First-principles data

SnHgCu2Se3Te (space group No. 8), point defect Vac(Se)⁰ (site 2 of 2), 32-atom cell
functional: PBEsol
D(E) averaged from about 0.4 eV below to about 0.4 eV above E_F: 0.156 states/eV per atom